Simulation summary

Si2BAs (I-42d), valence-band holes
functional: r2SCAN with spin–orbit coupling
remark: The undoped crystal's own electrons and holes change the coefficient by 10 μV/K or more up to 10¹⁸ per cm³ at 300 K, up to 10¹⁹ at 600 K and up to 10²⁰ at 900 K, and the second set's often at heavier doping and lower temperature too. Those values hang on the gap, and on giving electrons and holes the same relaxation time. r2SCAN usually makes a gap too narrow. HSE06 gives these bands a gap of 0.58 eV
thermopower at 600 K for a doping level of 1e+18 cm⁻³: 10 μV K⁻¹
thermopower at 600 K for a doping level of 1e+19 cm⁻³: 235 μV K⁻¹
thermopower at 600 K for a doping level of 1e+20 cm⁻³: 208 μV K⁻¹
thermopower at 600 K for a doping level of 1e+21 cm⁻³: 79 μV K⁻¹

Cu2MnCr3Se8 (R-3m), 300 K
functional: DFT (r2SCAN)
remark: metallic, and in good metals electrons carry most of the heat; the lattice part leaves out scattering by electrons, so may be too high
a-axis lattice thermal conductivity of a single 100 nm grain: 5.2 W m-1 K-1
lattice thermal conductivity along the b axis within a single 100 nm grain: 5.2 W m-1 K-1
grain-interior phonon thermal conductivity parallel to c at 100 nm grain size: 4.8 W m-1 K-1

BeGeSb2 (I-42d), 600 K
functional: r2SCAN+rVV10
κL along a: 16 W m-1 K-1
lattice thermal conductivity κl in the b direction: 16 W m-1 K-1
κph ∥ c: 16 W m-1 K-1

K2Sc2NpS6 (C2/m)
functional: r2SCAN+rVV10
vibrational free energy F_vib at T = 50 K: 36 meV per atom
vibrational free energy F_vib at T = 100 K: 33 meV per atom
vibrational free energy F_vib at T = 200 K: 16 meV per atom
vibrational free energy F_vib at T = 298 K: -10 meV per atom
vibrational free energy F_vib at T = 600 K: -134 meV per atom
vibrational free energy F_vib at T = 1000 K: -358 meV per atom

NiScAlO4 (Imma)
functional: r2SCAN+U and HSE06
strongest IR peak position: 644 cm⁻¹
integrated intensity of the strongest infrared absorption band: 884 km/mol
total IR intensity: 5607 km/mol
highest polar LO phonon frequency: 809 cm⁻¹

LiBeSb (P6_3mc)
functional: r2SCAN with spin–orbit coupling
remark: The undoped crystal's own electrons and holes change the coefficient by 10 μV/K or more up to 10¹⁸ per cm³ at 900 K, and the second set's often at heavier doping and lower temperature too. Those values hang on the gap, and on giving electrons and holes the same relaxation time. r2SCAN usually makes a gap too narrow. HSE06 gives these bands a gap of 1.12 eV
intrinsic electrical conductivity in the a direction divided by the relaxation time at 600 K: 0.00087 ×10¹⁸ per Ω m s
intrinsic electrical conductivity in the a direction divided by the relaxation time at 900 K: 0.037 ×10¹⁸ per Ω m s
c-axis electrical conductivity per relaxation time σ/τ of the undoped material at 600 K: 0.00083 ×10¹⁸ per Ω m s
c-axis electrical conductivity per relaxation time σ/τ of the undoped material at 900 K: 0.030 ×10¹⁸ per Ω m s

TiTe4 (P4/mcc)
functional: PBEsol with spin–orbit coupling
plasma energy ħω_p: 1.9 eV
rms Fermi velocity √⟨v_F²⟩: 0.39 ×10⁶ m/s
spin-summed Fermi-level DOS: 0.24 per eV per atom
dimensionless electron–phonon coupling (EPC) strength λ: 0.22
electron-phonon coupling parameter for transport: 0.20
λtr-weighted median phonon energy: 12 meV

CsNdS2 (P63/mmc)
functional: r2SCAN and r2SCAN+rVV10
ε(0): 12.1

BeGeN2 (Pna2_1), valence-band holes
functional: HSE06 with spin–orbit coupling
thermopower at 600 K for a doping level of 1e+18 cm⁻³: 689 μV K⁻¹
thermopower at 600 K for a doping level of 1e+19 cm⁻³: 492 μV K⁻¹
thermopower at 600 K for a doping level of 1e+20 cm⁻³: 300 μV K⁻¹
thermopower at 600 K for a doping level of 1e+21 cm⁻³: 134 μV K⁻¹

MgHg2CdTe4 (I-42m)
functional: r2SCAN+rVV10
one-dimensional r.m.s. amplitude of vibration of magnesium atoms at 298 K: 0.153 Å
one-dimensional r.m.s. amplitude of vibration of mercury atoms at 298 K: 0.196 Å
one-dimensional r.m.s. amplitude of vibration of cadmium atoms at 298 K: 0.165 Å
one-dimensional r.m.s. amplitude of vibration of tellurium atoms at 298 K: 0.144 Å

CaPdSi (P2_1/c)
functional: DFT (r2SCAN)
dimensionless electron–phonon coupling (EPC) strength λ: 0.53
percentage of the electron-phonon coupling constant λ from the three lowest branches: 28 %
SC transition temperature (Tc): 1.3 K
superconducting Tc from anisotropic theory: 1.4 K
Tc^McMillan: 1.5 K
Tc^AD: 1.5 K

BaCuS3 (P21), at 300 K
functional: r2SCAN+rVV10
median phonon mean free path for heat conduction: 30 nm
v_median of heat-carrying phonons: 1.8 km/s
τ_median of heat-conducting phonons: 14 ps